Computed values

Q: What does r²SCAN give for Cu3GeS4 (Pmn21)?
A: The width of the energy range where the principal components of Re ε differ in sign is 0.01 eV and the interband ε$_2$ averaged over 800–2500 nm is 6.7.